{"compound": "O vacancy near the interface of amorphous HfO2 on single-layer WS2", "system": "3.0 Å deep in the a-HfO2 layer measured from interface 2, bonded to 4 Hf", "method": "HSE06+D3(BJ)", "remark": "one site in one model; one charge is only metastable; this method missed its lab check", "CTL (+1/0) referenced to the VBM of single-layer WS2 [eV]": 2.37, "ε(+1/0) below the CBM of monolayer WS2 [eV]": -0.30, "+1/0 CTL referenced to the VBM of amorphous HfO2 [eV]": 3.69, "EC − Et (+1/0, a-HfO2) [eV]": 1.86}